DFT results

a calculation of effective masses (r2SCAN on HSE06+D3's structure, without spin-orbit coupling) gives GaSiSe₃ [R3̄] an energy separation between the VBM and the opposite-spin valence band edge of 0.00 eV.

r2SCAN+rVV10 gives zirconium diphosphide (ZrP₂) [Pnma] a formation enthalpy of -1.11 eV/atom.